Computed values

Task: estimate the GGA-PBEsol result for Co4HfZrSi2Ge2 (Amm2).
Answer: V/N 13.7 Å^3/atom